Calculated properties

According to r2SCAN ΔSCF, a Zn atom (neighbours O at 1.91, 1.93, 1.95 and 1.97 Å; nearest metal Zn at 2.78 Å; 2.51 Å from the defect) at interstitial H (charge +1; as a hydroxyl; nearest metals Zn at 2.4 Å, Zn at 2.5 Å, Zn at 2.5 Å, Zn at 2.5 Å and In at 2.6 Å) in amorphous In-Zn oxide (In:Zn = 1:3) (remark: not checked against measurements; a learned potential made the glass; without the cell's charged background, about 0.2 eV higher per unit of positive charge) has a core-level Zn 2p binding-energy shift (relative to its element's mean in the defect-free film) of 0.16 eV.
At the HSE06 ΔSCF on r2SCAN geometries level, a Zn atom (neighbours O at 1.85, 1.85 and 2.13 Å; nearest metal In at 3.23 Å; 1.99 Å from the defect) at an O vacancy (charge +2; the missing O was bonded to 2 In and 1 Zn; nearest metals Zn at 2.0 Å, In at 2.0 Å, In at 2.6 Å, Ga at 3.1 Å and Ga at 3.2 Å) in amorphous InGaZnO4 (cooled at 270 K/ps) (remark: not checked against measurements; a learned potential made the glass; without the cell's charged background, about 0.2 eV higher per unit of positive charge) shows a core-level Zn 2p binding-energy shift (relative to its element's mean in the defect-free film) of 0.63 eV.
At the LAK ΔSCF on r2SCAN geometries level, a Zn atom (neighbours O at 1.89, 1.91 and 2.06 Å; H at 1.66 Å; nearest metal In at 2.88 Å; 1.66 Å from the defect) at an O vacancy holding one H (charge -1; as H on metal; the missing O was bonded to 3 In and 1 Zn; nearest metals Ga at 1.6 Å, In at 1.7 Å, In at 2.4 Å, Zn at 3.0 Å and In at 3.6 Å) in amorphous In-Ga-Zn-O (In:Ga:Zn = 2:1:1) (remark: not checked against measurements; a learned potential made the glass; metals trap two of the electrons, and in HSE06 such forms are almost never as stable as charge +1; without the cell's charged background, about 0.2 eV higher per unit of positive charge) shows a core-level Zn 2p binding-energy shift (relative to its element's mean in the defect-free film) of 0.00 eV.
According to r2SCAN ΔSCF, a Zn atom (with a share of the trapped electrons; neighbours O at 1.90, 1.95 and 2.03 Å; nearest metal Zn at 2.58 Å; 2.61 Å from the defect) at an O vacancy holding one H (charge -1; as H on metal; the missing O was bonded to 2 Ga and 2 Zn; nearest metals Ga at 1.8 Å, Ga at 2.2 Å, Zn at 2.4 Å, Zn at 2.6 Å and Zn at 2.9 Å) in amorphous In-Ga-Zn-O (In:Ga:Zn = 1:3:6) (remark: not checked against measurements; a learned potential made the glass; metals trap two of the electrons, and in HSE06 such forms are almost never as stable as charge +1; without the cell's charged background, about 0.2 eV higher per unit of positive charge) has a core-level Zn 2p binding-energy shift (relative to its element's mean in the defect-free film) of -0.15 eV.
According to LAK ΔSCF on r2SCAN geometries, a Zn atom (neighbours O at 1.91, 1.95 and 2.09 Å; H at 1.67 Å; nearest metal Zn at 2.91 Å; 1.67 Å from the defect) at interstitial H (charge -1; as H on metal; nearest metals Zn at 1.7 Å, In at 2.0 Å, Zn at 3.0 Å, In at 3.0 Å and Zn at 3.5 Å) in amorphous In-Ga-Zn oxide (In:Ga:Zn = 2:1:3) (remark: not checked against measurements; a learned potential made the glass; usually not the lowest form at this charge; without the cell's charged background, about 0.2 eV higher per unit of positive charge) has a core-level Zn 2p binding-energy shift (relative to its element's mean in the defect-free film) of -0.39 eV.
At the r2SCAN ΔSCF on HSE06 geometries level, a Zn atom (bonded to 5 O at 1.89 to 2.29 Å; 0.4 Å into the amorphous InGaZn4O7 from the interface) in a stack of amorphous Al2O3 on amorphous InGaZn4O7 (remark: atoms' shifts narrowly missed their lab check; one small model of the interface) shows a core-level Zn 2p binding-energy shift (relative to the mean line inside the amorphous InGaZn4O7) of 0.41 eV.
According to r2SCAN ΔSCF, a Zn atom (with a share of the trapped electrons; neighbours O at 1.89, 2.01 and 2.03 Å; nearest metal In at 2.64 Å; 3.81 Å from the defect) at interstitial H (charge -1; as a hydroxyl; nearest metals Ga at 2.4 Å, Ga at 2.5 Å, In at 2.6 Å, Zn at 3.0 Å and In at 3.1 Å) in amorphous In-Ga-Zn-O (In:Ga:Zn = 5:1:3) (remark: not checked against measurements; a learned potential made the glass; it may ionize in a larger cell; metals trap two of the electrons, and in HSE06 such forms are almost never as stable as charge +1; includes a lasting rearrangement of the glass; without the cell's charged background, about 0.2 eV higher per unit of positive charge) has a core-level Zn 2p binding-energy shift (relative to its element's mean in the defect-free film) of -0.08 eV.
At the HSE06 ΔSCF level, a Zn atom (bonded to 4 O at 1.88 to 2.17 Å; at the interface) in a stack of amorphous HfO2 on amorphous InGaZnO4 (remark: atoms' shifts narrowly missed their lab check; one small model of the interface) shows a core-level Zn 2p binding-energy shift (relative to the mean line inside the amorphous InGaZnO4) of -0.12 eV.
According to HSE06 ΔSCF on r2SCAN geometries, a Zn atom (with a share of the trapped electrons; neighbours O at 1.96, 2.01 and 2.06 Å; nearest metal Zn at 2.48 Å; 3.6 Å from the defect) at interstitial H (charge -1; as a hydroxyl; nearest metals Zn at 2.4 Å, Zn at 2.5 Å, In at 2.6 Å, Zn at 2.7 Å and In at 2.9 Å) in In-Zn-O in the amorphous phase (In:Zn at. ratio 1:5) (remark: not checked against measurements; a learned potential made the glass; it may ionize in a larger cell; metals trap two of the electrons, and in HSE06 such forms are almost never as stable as charge +1; without the cell's charged background, about 0.2 eV higher per unit of positive charge) has a core-level Zn 2p binding-energy shift (relative to its element's mean in the defect-free film) of -0.33 eV.
According to LAK ΔSCF on r2SCAN geometries, a Zn atom (neighbours O at 1.93, 1.96, 1.99 and 2.08 Å; nearest metal Ga at 2.87 Å; 2.43 Å from the defect) at interstitial H (charge +1; as a hydroxyl; nearest metals Zn at 2.4 Å, In at 2.6 Å, In at 2.7 Å, Zn at 2.8 Å and Ga at 2.9 Å) in amorphous In-Ga-Zn oxide (In:Ga:Zn = 2:2:1) (remark: not checked against measurements; a learned potential made the glass; without the cell's charged background, about 0.2 eV higher per unit of positive charge) has a core-level Zn 2p binding-energy shift (relative to its element's mean in the defect-free film) of 0.24 eV.
According to LAK ΔSCF on r2SCAN geometries, a Zn atom (with a share of the trapped electrons; neighbours O at 1.95, 2.05 and 2.16 Å; nearest metal Ga at 2.39 Å; 3.61 Å from the defect) at an O vacancy holding one H (charge -1; as H on metal; the missing O was bonded to 1 Ga and 2 Zn; nearest metals Zn at 1.6 Å, Zn at 1.9 Å, Ga at 2.0 Å, Zn at 2.9 Å and Ga at 3.3 Å) in amorphous In-Ga-Zn-O (In:Ga:Zn = 1:1:2) (remark: not checked against measurements; a learned potential made the glass; it may ionize in a larger cell; metals trap two of the electrons, and in HSE06 such forms are almost never as stable as charge +1; without the cell's charged background, about 0.2 eV higher per unit of positive charge) has a core-level Zn 2p binding-energy shift (relative to its element's mean in the defect-free film) of -0.08 eV.
According to r2SCAN ΔSCF, a Zn atom (neighbours O at 1.92, 2.01, 2.05, 2.12 and 2.32 Å; nearest metal Zn at 3.03 Å; 2.64 Å from the defect) at interstitial H (charge +1; as a hydroxyl; nearest metals Zn at 2.3 Å, Zn at 2.6 Å, Zn at 2.7 Å, In at 2.8 Å and In at 2.8 Å) in amorphous In-Ga-Zn-O (In:Ga:Zn = 4:2:3) (remark: not checked against measurements; a learned potential made the glass; without the cell's charged background, about 0.2 eV higher per unit of positive charge) has a core-level Zn 2p binding-energy shift (relative to its element's mean in the defect-free film) of -0.01 eV.
According to HSE06 ΔSCF, a Zn atom (bonded to 2 O at 1.92 to 2.04 Å and 1 In at 2.60 Å; 1.5 Å from the defect's centre; 2.5 Å into the amorphous In3GaZn2O8 from the interface) at an O vacancy (charge 0; 2.8 Å into the amorphous In3GaZn2O8 from the interface) in a stack of amorphous Al2O3 film on amorphous In3GaZn2O8 (remark: atoms' shifts narrowly missed their lab check; one small model of the interface; includes a wider rearrangement of the stack) has a core-level Zn 2p binding-energy shift (relative to the same atom without the defect) of -0.03 eV.
According to r2SCAN ΔSCF, the nearest metal to an H on metal at an O vacancy holding one H (charge +1) in amorphous In-Ga-Zn-O (In:Ga:Zn = 3:1:2) (remark: not checked against measurements; a learned potential made the glass; without the cell's charged background, about 0.2 eV higher per unit of positive charge; some sites include a lasting rearrangement of the glass) has a core-level Zn 2p binding-energy shift (relative to its element's mean in the defect-free film, mean over 8 sites where that is Zn) of 0.29 eV, a core-level Zn 2p binding-energy shift (relative to its element's mean in the defect-free film, lowest of 8 sites where that is Zn) of 0.00 eV and a core-level Zn 2p binding-energy shift (relative to its element's mean in the defect-free film, highest of 8 sites where that is Zn) of 0.55 eV.
According to HSE06 ΔSCF on r2SCAN geometries, a Zn atom (neighbours O at 1.90, 1.90, 1.97 and 2.16 Å; nearest metal Zn at 2.99 Å) in amorphous In-Ga-Zn-O (In:Ga:Zn = 5:1:6) (defect-free, quenched sample 2) (remark: not checked against measurements; a learned potential made the glass) has a core-level Zn 2p binding-energy shift (relative to its element's mean in the defect-free film) of -0.06 eV.
According to r2SCAN ΔSCF, F on O's site next to a vacancy of Zn in wurtzite ZnO [P63mc] (charge -1, atom: Zn with 3 O at 1.93 to 1.95 Å and 1 F at 2.04 Å, 2.0 Å from the defect) (remark: such values missed their lab check, which had only other elements) has a core-level Zn 2p binding-energy shift (relative to the perfect crystal) of 0.17 eV, an initial-state part of the Zn 2p shift (relative to the perfect crystal) of 0.04 eV and a final-state (screening) part of the Zn 2p shift (relative to the perfect crystal) of 0.13 eV.
At the HSE06 ΔSCF on r2SCAN geometries level, a Zn atom (neighbours O at 1.89, 1.95, 1.95 and 2.11 Å; nearest metal Zn at 2.81 Å; 2.24 Å from the defect) at an O vacancy (charge +2; the missing O was bonded to 1 Ga and 3 Zn; nearest metals Ga at 2.1 Å, Zn at 2.2 Å, Zn at 2.2 Å, Zn at 2.2 Å and Ga at 3.0 Å) in Ga-Zn-O in the amorphous phase (Ga:Zn at. ratio 1:1) (remark: not checked against measurements; a learned potential made the glass; includes a lasting rearrangement of the glass; without the cell's charged background, about 0.2 eV higher per unit of positive charge) shows a core-level Zn 2p binding-energy shift (relative to its element's mean in the defect-free film) of 0.11 eV.
According to LAK ΔSCF on r2SCAN geometries, a Zn atom (with a share of the trapped electrons; neighbours O at 1.97, 2.09 and 2.11 Å; nearest metal Zn at 2.42 Å; 1.53 Å from the defect) at an O vacancy holding one H (charge -1; as H on metal; the missing O was bonded to 4 Zn; nearest metals Zn at 1.5 Å, Zn at 1.7 Å, In at 2.1 Å, Zn at 2.7 Å and Zn at 3.3 Å) in amorphous In-Ga-Zn-O (In:Ga:Zn = 1:1:4) (remark: not checked against measurements; a learned potential made the glass; it may ionize in a larger cell; metals trap two of the electrons, and in HSE06 such forms are almost never as stable as charge +1; without the cell's charged background, about 0.2 eV higher per unit of positive charge) has a core-level Zn 2p binding-energy shift (relative to its element's mean in the defect-free film) of -0.34 eV.
At the r2SCAN ΔSCF level, a Zn atom (neighbours O at 1.94, 2.00 and 2.00 Å; H at 1.93 Å; nearest metal In at 3.09 Å; 1.93 Å from the defect) at an O vacancy holding one H (charge +1; as H on metal; the missing O was bonded to 2 In and 2 Zn; nearest metals Zn at 2.0 Å, In at 2.1 Å, In at 2.4 Å, Zn at 2.6 Å and Zn at 3.1 Å) in amorphous In-Ga-Zn-O (In:Ga:Zn = 3:1:1) (remark: not checked against measurements; a learned potential made the glass; without the cell's charged background, about 0.2 eV higher per unit of positive charge) shows a core-level Zn 2p binding-energy shift (relative to its element's mean in the defect-free film) of 0.27 eV.
At the LAK ΔSCF on r2SCAN geometries level, a Zn atom (neighbours O at 1.90, 1.92, 1.93 and 2.14 Å; nearest metal Zn at 2.84 Å; 2.73 Å from the defect) at interstitial H (charge +1; as a hydroxyl; nearest metals Ga at 2.5 Å, Zn at 2.7 Å, In at 2.8 Å, Ga at 3.4 Å and Ga at 3.4 Å) in amorphous In-Ga-Zn oxide (In:Ga:Zn = 1:3:2) (remark: not checked against measurements; a learned potential made the glass; without the cell's charged background, about 0.2 eV higher per unit of positive charge) shows a core-level Zn 2p binding-energy shift (relative to its element's mean in the defect-free film) of 0.19 eV.
At the HSE06 ΔSCF on r2SCAN geometries level, a metal with a share of the trapped electrons at interstitial H (charge -1; with two electrons trapped on metals) in amorphous In-Ga-Zn-O (In:Ga:Zn = 1:2:1) (remark: not checked against measurements; a learned potential made the glass; without the cell's charged background, about 0.2 eV higher per unit of positive charge; some sites may ionize in a larger cell; some sites include a lasting rearrangement of the glass; most sites are probably less stable than at charge +1) shows a core-level Zn 2p binding-energy shift (relative to its element's mean in the defect-free film, mean over 4 sites where that is Zn) of -0.35 eV, a core-level Zn 2p binding-energy shift (relative to its element's mean in the defect-free film, lowest of 4 sites where that is Zn) of -0.72 eV and a core-level Zn 2p binding-energy shift (relative to its element's mean in the defect-free film, highest of 4 sites where that is Zn) of 0.11 eV.
At the LAK ΔSCF on r2SCAN geometries level, a Zn atom (neighbours O at 2.01, 2.01, 2.03 and 2.05 Å; H at 1.78 Å; nearest metal Zn at 2.72 Å; 1.78 Å from the defect) at interstitial H (charge -1; as H on metal; nearest metals Zn at 1.8 Å, In at 1.9 Å, Zn at 2.0 Å, Zn at 3.0 Å and In at 3.1 Å) in In-Zn-O in the amorphous phase (In:Zn at. ratio 1:1) (remark: not checked against measurements; a learned potential made the glass; it may ionize in a larger cell; usually not the lowest form at this charge; without the cell's charged background, about 0.2 eV higher per unit of positive charge) shows a core-level Zn 2p binding-energy shift (relative to its element's mean in the defect-free film) of -0.49 eV.
According to HSE06 ΔSCF on r2SCAN geometries, a Zn atom (neighbours O at 1.93, 2.01, 2.09, 2.15 and 2.21 Å; nearest metal In at 3.07 Å) in amorphous In-Ga-Zn oxide (In:Ga:Zn = 3:2:1) (defect-free, quenched sample 1) (remark: not checked against measurements; a learned potential made the glass) has a core-level Zn 2p binding-energy shift (relative to its element's mean in the defect-free film) of -0.11 eV.
According to HSE06 ΔSCF on r2SCAN geometries, a Zn atom (neighbours O at 1.91, 1.91 and 2.02 Å; H at 1.71 Å; nearest metal Zn at 2.83 Å; 1.71 Å from the defect) at interstitial H (charge -1; as H on metal; nearest metals Zn at 1.7 Å, Zn at 1.7 Å, Zn at 2.8 Å, Ga at 2.8 Å and Zn at 3.1 Å) in Ga-Zn-O in the amorphous phase (Ga:Zn at. ratio 1:2) (remark: not checked against measurements; a learned potential made the glass; usually not the lowest form at this charge; without the cell's charged background, about 0.2 eV higher per unit of positive charge) has a core-level Zn 2p binding-energy shift (relative to its element's mean in the defect-free film) of -0.27 eV.